DFT results

| crystal | symmetry | functional | cell volume per atom [Å^3/atom] |
|---|---|---|---|
| Zr3Al3N | Fd-3m | r2SCAN | 16.5 |
| trigonal AcAlV2O8 | No. 164 | r2SCAN | 14.1 |
| hexagonal UNiAl | No. 189 | r2SCAN | 17.6 |
| Pd6CuZn2 | Fmmm | r2SCAN | 14.1 |
| monoclinic SrNi2Bi2 | No. 11 | r2SCAN | 22.6 |
| monoclinic RbBiMgTe3 | No. 11 | r²SCAN+rVV10 | 37.9 |
| Bi2SiO5 | C2/c | r2SCAN | 14.7 |
| triclinic C15H10BF2N3O2 | No. 2 | r²SCAN+rVV10 | 9.6 |